{"formula": "Y₂Sc₃N₅", "sg": "C2/m, monoclinic", "case": "(100) slab, 9.5 Å thick film", "xc": "DFT-PBE", "surface formation energy [J/m^2]": 2.84}
{"formula": "tetragonal WSi2", "sg": "I4/mmm", "case": "(001) surface, 3.9 Å film", "xc": "DFT-PBE", "electronic density of states near the Fermi level (within about 0.2 eV) [states/eV per atom]": 1.116}
{"formula": "BAs", "sg": "I-4m2", "case": "neutral B vacancy, under -0.8% of biaxial strain in the (001) plane, 32-atom cell, B-rich", "xc": "DFT-PBEsol", "remark": "doubtful: it includes the strain energy of another functional's geometry", "energy of formation [eV]": 2.48}
{"formula": "Mg2ZnCd3O6", "sg": "Cm", "xc": "DFT-PBEsol", "mean nearest-neighbour (NN) distance of zinc for a coordination number of 4 [angstrom]": 2.001, "mean nearest-neighbour (NN) distance of cadmium for a coordination number of 4 [angstrom]": 2.190}
{"formula": "ordered PtGe₀.₅Si₀.₅", "sg": "Pmc2₁, orthorhombic", "case": "(010) slab, 18.0 Å thick film", "xc": "PET-MAD-S 1.6 (machine-learned potential)", "surface formation energy [J/m^2]": 1.78}
{"formula": "Cu2WS2Se2", "sg": "P2", "xc": "PBE+D3(BJ)", "a-axis lattice constant [angstrom]": 5.245, "lattice constant b [angstrom]": 5.445, "cell length c [angstrom]": 5.451, "mass density [g/cc]": 5.686, "mean nearest-neighbour (NN) spacing [angstrom]": 2.298, "∠(a, c) of the conventional cell [°]": 90.79}
{"formula": "ordered Sn₁.₅Ge₁.₅H", "case": "sheet", "xc": "PBEsol+D3", "electronic density of states near the Fermi level (within about 0.2 eV) [states/eV per atom]": 0.050}
{"formula": "AgSnTeSe", "sg": "R3m", "case": "(11-20) surface, 8.4 Å film", "xc": "WC", "ionization potential [eV]": 5.08}
{"formula": "Zr₂CS MAX phase", "sg": "P6₃/mmc, hexagonal", "case": "neutral H interstitial (Hᵢ), 32 atoms/cell", "xc": "DFT-PBEsol", "max. displacement of host atoms [angstrom]": 0.179}
{"formula": "ecandrewsite (ZnTiO₃)", "case": "(101̄1) slab, 8.4 Å thick film", "xc": "DFT-HSE06", "electron affinity (EA) [eV]": 3.35}
{"formula": "CsKCl2", "sg": "P21/m", "case": "neutral Cl vacancy (7-fold site), 32-atom cell", "xc": "DFT-PBEsol", "max. displacement of host atoms [angstrom]": 0.144}
{"formula": "CoIrSi₄", "sg": "P4/mmm, tetragonal", "case": "(101) slab, 9.6 Å thick film", "xc": "DFT-PBE", "vacuum work function [eV]": 5.02}